InCsS$_2$ (R$\bar{3}$m, no. 166); PBEsol (remark: without LO-TO splitting); top zone-centre optical mode: 277 cm-1
LaPd2Al2 (P4/nmm), +1% biaxial strain in the (001) plane; PET-OMAD-S (machine-learned potential) (remark: without LO-TO splitting); top zone-centre optical mode: 293 cm-1
Ca4Au2S (P21/m); MACE-MPA-0 (machine-learned potential) (remark: without LO-TO splitting); top zone-centre optical mode: 293 cm-1
Ni$_3$Co (P4/nmm, no. 129); EAM (force field) (remark: without LO-TO splitting); top zone-centre optical mode: 318 cm-1